Hf1 N1 in No. 225, F interstitial, most stable position, F coordination: 4 Hf + 4 N, F source: F₂(g) by r²SCAN (remark: not checked against measurements) -> solution energy without ZPE correction 0.04 eV, ZPE-corrected solution energy 0.11 eV
Mo(HCl)(NH2)Cl adsorbed on Mo/N-terminated β-Mo2N(001) by rev-vdW-DF2 (remark: this method missed its lab check; some starts fell apart, so it may be short-lived) -> E_form using solid Mo and HCl, NH₃ and H₂ gases as references -2.54 eV
reaction 1/2 [CoCl2]2(g) + 6 SiHCl3(g) → CoSi(s) + 5 SiCl4(g) + 3 H2(g) by RPBE//rev-vdW-DF2 (remark: this method missed its lab check, putting depositions too far uphill) -> E_elec(products) − E_elec(reactants) -2.41 eV, free energy change of the reaction at 200 °C, 1 bar of each gas -2.60 eV, free energy change of the reaction at 300 °C, 1 bar of each gas -2.62 eV, free energy change of the reaction at 400 °C, 1 bar of each gas -2.64 eV
(001) face of bare monoclinic HfO₂, ordered monolayer of the sulfonic acid C4H10O3S (R-SO3H → RSO3* + H*, R = butyl, H* on a surface anion), surface density 2.53 molecules per nm², 2 in each cell by rev-vdW-DF2 (remark: includes a rearrangement of the surface) -> number of gauche defects in the tails 0 per cell, average number of bonds formed with the substrate 2 per molecule, avg. bond length, adsorbate O to substrate Hf 2.20 angstrom
gaseous trichlorosilane (SiHCl3), Si atom (bonded to H and 3 Cl), in the isolated-molecule limit by HSE06 ΔSCF on r²SCAN+rVV10 geometries -> binding energy E_b of the silicon 2p3/2 level with respect to the vacuum level on a scale anchored to one measured peak 109.61 eV, ΔE_B(Si 2p3/2) relative to Si bound to 4 H in SiH₄(g) 2.51 eV
bare C54-phase TiSi₂(001), C atom (bonded to 2 C and N; one of 2 alike) of intact adsorbed benzotriazole, θ = 0.64 nm⁻² by PBEsol ΔSCF on r²SCAN+rVV10 geometries (remark: its lab check passed, but had no case like this; the thin slab distorts; the surface is metastable, as it has a lower form) -> Fermi-referenced C 1s XPS binding energy calibrated to a single measured peak 285.76 eV
glassy SiO₂, one HF molecule, static geometry at the minimum-energy site of one simulation cell, centre 2.58 Å from the closest atom of the guest-free glass, closest contact H···O = 1.67 Å by r²SCAN+rVV10 (remark: a learned potential made the glass) -> highest harmonic eigenfrequency of the guest with the glass immobilised 3600 1/cm, 2nd highest harmonic frequency from the guest-only partial Hessian 740 1/cm, 3rd largest harmonic wavenumber of the guest species with the host immobilized 620 1/cm, guest harm. vib. freq. (4th highest, glass fixed) 190 1/cm, guest harm. vib. freq. (5th highest, glass fixed) 80 1/cm, guest harm. vib. freq. (6th highest, glass fixed) 40 1/cm
pseudomorphic Pt on clean TiN(100) by rev-vdW-DF2 (remark: the same calculation in r2SCAN+rVV10 missed its lab check on wetting; the program warned about an electronic state) -> −E_ads per atom for the first monolayer, relative to free atoms (positive = bound) 5.15 eV
alpha-Al₂O₃, C–F complex (C_Al–F_O), charge +2, C1 symmetry, local vibrational mode: the 2nd highest of 3 by r²SCAN -> fraction of the mode's kinetic energy localized on the defect's C atom 0.75, fraction of the mode's kinetic energy on an O atom 1.30 Å from the defect's C (larger fraction of 2 such atoms) 0.12, mode kinetic energy fraction on O at 1.30 Å from the defect C atom (lower value of 2 such neighbors) 0.08, mode kinetic energy fraction on O at 1.29 Å from the defect's C 0.02, angle between the c axis and the displacement of the defect C atom 90 deg
amorphous indium gallium zinc oxide with an atomic ratio of In:Ga:Zn = 1:2:1, O atom (neighbours Ga at 1.84 Å (which has 4 O), Ga at 1.89 Å (3 O), Zn at 2.02 Å (4 O); 2.66 Å from the defect) at an O vacancy (charge +1; the missing O was bonded to 1 In and 2 Ga; nearest metals Ga at 1.6 Å, Ga at 2.8 Å, In at 2.8 Å, In at 2.9 Å and Zn at 3.2 Å) by LAK on r²SCAN geometries (remark: not checked against measurements; a learned potential made the glass; this form is never the stable one in HSE06) -> ¹⁷O Fermi contact term -69.5 MHz, principal ¹⁷O hyperfine coupling constant of smallest magnitude -57.6 MHz, ¹⁷O HFC tensor principal value of intermediate magnitude -57.6 MHz, largest-magnitude ¹⁷O A-tensor principal component -93.2 MHz
LaF₃ (0001) surface, reaction La(CO)2* + 3 F* → La vacancy + LaF3(CO)2(g) at a top La atom (originally bonded to 9 F), cell area 1.33 nm² by HSE06-D3(BJ)//r²SCAN+rVV10 (remark: not checked against measurements; a state may be metastable) -> energy required for desorption of the etch product 2.97 eV
extra molybdenum atom in CH₂-bridged organosilicate glass (SiCOH) with a CH₂ bridge fraction of 0.25, q = +1, midgap Fermi level, mean over the most stable site in each supercell by DD-PBE0 on r²SCAN geometries (remark: not checked against measurements; the glass is a bond-switching model) -> incorporation energy relative to an isolated Mo atom -0.98 eV
H/Si(111) at a coverage of one H on every top-layer Si atom, etch step (*Si)3Si• + HBr(g) → (*Si)3SiBr + H(g) (the dangling bond taking Br from HBr), in-plane cell area of 1.15 nm² by transition-state theory on rev-vdW-DF2//r²SCAN+rVV10 (remark: r2SCAN+rVV10 missed its lab check on barriers; semilocal DFT tends to lower or remove radicals' barriers) -> log10 of the reaction rate per free site in s⁻¹ from the gas phase at 1 Torr and 25 °C 1.7, log10 of the reaction rate per free site in s⁻¹ from the gas phase at 1 Torr and 250 °C 2.7, log10 of the reaction rate per free site in s⁻¹ from the gas phase at 1 Torr and 600 °C 3.4, log10(k/s⁻¹) for barrier crossing from the adsorbed state at 25 °C 5.2, log10(k/s⁻¹) for barrier crossing from the adsorbed state at 250 °C 8.9, log10(k/s⁻¹) for barrier crossing from the adsorbed state at 600 °C 10.9
GeCl₄(OH)₂²⁻ (aq), octahedral coordination, spin singlet by B3LYP-D4/C-PCM with no outer waters -> shortest Ge–Cl bond length 2.344 angstrom, longest bonded Ge–Cl distance 2.459 angstrom, Ge–O(hydroxide) bond distance 1.854 angstrom
gas-phase reaction Ir(hfac)3 → Ir(hfac)2 + hfac, hfac: hexafluoroacetylacetonato by ωB97M(2)//PBE0-D3(BJ) (remark: not checked against measurements) -> bond dissociation enthalpy at 298 K 355.1 kJ/mol
amorphous InGaZnO₄ cooled from the melt at 270 K/ps, In atom (bonded to 5 O; 3.76 Å from the defect) at interstitial H (charge -1; as H on metal; nearest metals Ga at 1.6 Å, Ga at 2.2 Å, In at 2.2 Å, Ga at 2.8 Å and Zn at 3.0 Å) by HSE06 on r²SCAN geometries (remark: such values missed their lab check, which had only other elements; a learned potential made the glass; usually not the lowest form at this charge) -> C_Q (e²qQ/h) of ¹¹⁵In -172 MHz
gaseous Mo(PF3)2⁺, sextet, cation of: bis(trifluorophosphine)molybdenum by PBE0-D3(BJ)//ωB97X-D3(BJ) (remark: a ground state's spin is unsure) -> electronic energy gap (quartet minus sextet) 0.14 eV
reaction RuCp2(g) + 5 H2(g) → Ru(s) + 5 C2H4(g) by RPBE//rev-vdW-DF2 (remark: this method missed its lab check, putting depositions too far uphill) -> E_elec(products) − E_elec(reactants) -0.87 eV, free energy change of the reaction at 200 °C, 1 bar of each gas -0.46 eV, free energy change of the reaction at 300 °C, 1 bar of each gas -0.52 eV, free energy change of the reaction at 400 °C, 1 bar of each gas -0.55 eV
gas-phase protolysis MoO2Cl2 + CH3CH(CH3)OH → MoO2(CH3CH(CH3)O)Cl + HCl by ωB97M-V//ωB97X-D3(BJ) -> Eckart transmission coefficient for the highest-energy transition state at 100 °C 1.4, Eckart transmission coefficient for the highest-energy transition state at 200 °C 1.3, Eckart transmission coefficient for the highest-energy transition state at 300 °C 1.2, Eckart transmission coefficient for the highest-energy transition state at 400 °C 1.1
amorphous indium gallium zinc oxide with an atomic ratio of In:Ga:Zn = 2:1:1, O atom (bonded to 3 In; 2.52 Å from the defect) at interstitial H (charge -1; as H on metal; nearest metals In at 1.9 Å, In at 1.9 Å, In at 2.9 Å, Zn at 3.3 Å and Ga at 3.4 Å) by LAK on r²SCAN geometries (remark: such values missed their lab check; a learned potential made the glass; usually not the lowest form at this charge) -> nuclear quadrupole coupling constant C_Q of ¹⁷O 5.42 MHz
the gas-phase dissociative electron attachment e⁻ + Ru(CO)4(PH3) → Ru(CO)4⁻ + PH3 by ωB97M-V//ωB97X-D3(BJ) (remark: not checked against measurements) -> thermodynamic energy threshold E_thr at 0 K -0.50 eV
bare W(110) slab, reaction HfCl4 → HfCl3* + Cl* at a full inhibitor layer of benzaldehyde (bound by benzaldehyde → C7H5O* + ½ H2; 2.0 per nm²), in-plane cell area 1.48 nm², pressure of the gas 10 Pa by transition-state theory on optB88-vdW//r²SCAN+rVV10 (remark: not checked against measurements; from a constrained structure, not a true saddle; the inhibitors move aside, over an unknown barrier; the product can fall back, so it assumes a further step that takes 1 s; with estimated vibrations) -> log₁₀ of the net reaction rate per surface site (s⁻¹) at 150 °C, side reactions ignored 0.5, log₁₀ of the net reaction rate per surface site (s⁻¹) at 250 °C, side reactions ignored -1.7, log₁₀ of the net reaction rate per surface site (s⁻¹) at 350 °C, side reactions ignored -3.7
amorphous In-Zn oxide (In:Zn = 1:1), H atom (of a hydroxyl; nearest O at 1.017 and 1.50 Å; its O has Zn at 1.96 Å (which has 4 O), Zn at 2.03 Å (5 O), Zn at 2.07 Å (5 O)) at interstitial H (charge +1; as a hydroxyl; nearest metals Zn at 2.2 Å, Zn at 2.4 Å, Zn at 2.5 Å, In at 2.6 Å and In at 2.7 Å) by LAK on r²SCAN geometries (remark: such values missed their lab check, which had only other elements; a learned potential made the glass; includes a lasting rearrangement of the glass) -> nuclear quadrupole coupling constant C_Q of ²H 0.145 MHz, asymmetry parameter of the nuclear quadrupole interaction 0.06
isolated Tc⁰–Cs⁰ atom pair, most stable electronic state found within the spin-unrestricted approach by scalar-relativistic r²SCAN -> difference between the numbers of majority- and minority-spin electrons at 0.9 Å 0.00, difference between the numbers of majority- and minority-spin electrons at 1 Å 0.00, difference between the numbers of majority- and minority-spin electrons at 1.1 Å 0.00, difference between the numbers of majority- and minority-spin electrons at 1.2 Å 0.00, difference between the numbers of majority- and minority-spin electrons at 1.3 Å 2, difference between the numbers of majority- and minority-spin electrons at 1.4 Å 2